DFT-r2SCAN run on rutile NbO2 (P42/mnm), at 9 GPa finished: dilatation ΔV/V = -3.222 %
PBE+D3(BJ) run on MoNbSe4 (P-6m2), at 2 GPa finished: dilatation ΔV/V = -3.577 %
DFT-PBE run on Co1 Ni1 Ru2 Si8 (R3m, #160), at p = 12 GPa finished: dilatation ΔV/V = -6.123 %
rev-vdW-DF2 run on Ge1 P2 Pb1 (R3m, #160), at p = 1.5 GPa finished: dilatation ΔV/V = -5.553 %
PBE+D3(BJ) run on AuSbAsCl (P3m1), at 6 GPa finished: dilatation ΔV/V = -9.167 %
DFT-PBEsol run on VMo4Si10 (I4/mmm), at 2.5 GPa finished: dilatation ΔV/V = -1.148 %
DFT-r2SCAN run on O6 Te1 W1 (P4/mmm, #123), at p = 15 GPa finished: dilatation ΔV/V = -5.511 %
DFT-PBEsol run on ZrNb4VN6 (P3m1), at 12 GPa finished: dilatation ΔV/V = -3.415 %
DFT-PBEsol run on Sr3HfTi2O9 (P4/mmm), at 7.5 GPa finished: dilatation ΔV/V = -3.759 %
DFT-r2SCAN run on chalcopyrite ZnSnSb2, at p = 4 GPa finished: dilatation ΔV/V = -6.853 %
DFT-r2SCAN run on B1 P2 Sc1 (P-3m1, #164), at p = 2.5 GPa finished: dilatation ΔV/V = -2.181 %
DFT-PBE run on alpha-AlF3 (R-3c, #167), at p = 4 GPa finished: dilatation ΔV/V = -9.428 %
DFT-PBE run on C1 N1 Ti1 W1 (P3, #143), at p = 10 GPa finished: dilatation ΔV/V = -3.595 %
DFT-PBEsol run on Br1 I2 Pb1 Rb1 (P4/mmm, #123), at p = 4 GPa finished: dilatation ΔV/V = -14.03 %
DFT-PBEsol run on Hf2 Li1 O6 Sb1 (I-42m, #121), at p = 8 GPa finished: dilatation ΔV/V = -4.376 %
DFT-PBEsol run on Mg5 O6 Zn1 (P31m, #157), at p = 20 GPa finished: dilatation ΔV/V = -16.53 %
DFT-PBE run on C2 Mo1 Ta1 (R-3m, #166), at p = 9 GPa finished: dilatation ΔV/V = -2.573 %
DFT-PBEsol run on Ba1 O2 S1 Sn1 (P4/mmm, #123), at p = 4 GPa finished: dilatation ΔV/V = -3.732 %
DFT-PBEsol run on Cd1 Pb1 Se2 (R3m, #160), at p = 1 GPa finished: dilatation ΔV/V = -2.499 %
DFT-PBE run on MgZn5Sb4 (P-42m), at 4.5 GPa finished: dilatation ΔV/V = -8.269 %
DFT-PBE run on Al2 Mg1 O6 Zr1 (R32, #155), at p = 1.5 GPa finished: dilatation ΔV/V = -0.793 %
DFT (LDA) run on Cu3 In1 (P-3m1, #164), at p = 6 GPa finished: dilatation ΔV/V = -4.274 %
PBE+D3(BJ) run on Al1 As1 B1 N1 (P-6m2, #187), at p = 3 GPa finished: dilatation ΔV/V = -7.251 %
DFT-r2SCAN run on C3 Ge1 Pb4 (P-4m2, #115), at p = 6 GPa finished: dilatation ΔV/V = -6.898 %
DFT-PBE run on Ba2 Bi1 Nb1 O6 (P4/mmm, #123), at p = 4 GPa finished: dilatation ΔV/V = -3.098 %
DFT-PBE run on Ba1 O6 Sr1 Ti2 (P4/mmm, #123), at p = 1.5 GPa finished: dilatation ΔV/V = -0.878 %
DFT-PBEsol run on PbHg3SeTe3 (P4/mmm), at 4.5 GPa finished: dilatation ΔV/V = -6.694 %
DFT-PBEsol run on Pd1 Te2 (P-3m1, #164), at p = 1.5 GPa finished: dilatation ΔV/V = -2.076 %
DFT-PBE run on Cu1 Ga1 O2 (P3m1, #156), at p = 2 GPa finished: dilatation ΔV/V = -1.938 %
DFT-PBE run on Al10 Mo1 W1 (P312, #149), at p = 4 GPa finished: dilatation ΔV/V = -3.002 %
DFT-r2SCAN run on Hg4 S5 Sn2 Te1 (P3m1, #156), at p = 0.5 GPa finished: dilatation ΔV/V = -0.738 %
DFT-PBE run on O6 Sc1 Ti2 Y1 (P3m1, #156), at p = 4.5 GPa finished: dilatation ΔV/V = -2.961 %